ωB97M-V//PBE0-D3(BJ) predicts that the gas-phase reaction Mg(OMe)2 + H2O → Mg(OH)(OMe) + MeOH (remark: not checked against measurements) has a Gibbs energy of reaction at 298 K and 1 bar of -10 kJ/mol, a Gibbs energy of reaction at 500 K and 1 bar of -18 kJ/mol and a Gibbs energy of reaction at 700 K and 1 bar of -27 kJ/mol.